We ran r2SCAN+U on the (100) surface of hollandite TiO2 in I4/m (on: cation) and found that its H₂O adsorption energy at a metal or metalloid cation site is -0.92 eV, its NH₃ adsorption energy at a metal or metalloid cation site is -1.19 eV and its E_ads(H₂O) − E_ads(NH₃) on a metal or metalloid ion is 0.27 eV.
When Sn₈Ga₃₁MoSb₁₆Te₇I in Cm, no. 8 is calculated with r2SCAN+rVV10, the density ρ is 5.49 g/cc, the formation energy with respect to competing phases is 93 meV/atom, the atomisation energy per atom is 3.12 eV per atom and the density of states at the Fermi energy is 0.01 per eV per atom.
We ran r2SCAN+U on Mo₂Ag₆O₉ in R3̄m, no. 166 and found that its formation energy from the elements is -1.00 eV per atom.
When a Cu vacancy (V_Cu) in InBe₂HgCuTe₅ in C222₁, no. 20 is calculated with the study of a defect (r2SCAN, against HSE06's band edges), the defect formation energy (DFE) with EF at the center of the band gap, under defect-favoring growth conditions is -0.18 eV.
When TaPO₅ in P4̄m2, no. 115 is calculated with r2SCAN meta-GGA, the magnetic moment per atom is 0.00 μB/atom.
When the (112) GdFeO3-type VYO₃ surface is calculated with r2SCAN meta-GGA, the specific surface energy is 1.46 J/m2.
When Ta₄Tl₂O₁₁ in C2/c, no. 15 is calculated with HSE06 hybrid DFT, the V/N is 12.7 Å³/atom.
When Pb₂Na₂TeSe₂ in R3m, no. 160 is calculated with r2SCAN+rVV10, the formation energy from the elements is -0.82 eV per atom.